Calculated properties

Within HSE06 on r2SCAN+rVV10 geometries, 1L CuInP2S6 (CuInP2S6 structure type) (ε_biaxial = -1%, optimized from a polar input structure, P along +z) (remark: not checked against measurements) is found to have a 2D electric polarization along the upward surface normal of 4.350 pC/m and a voltage of the top-side vacuum with respect to the bottom-side vacuum of 0.491 V.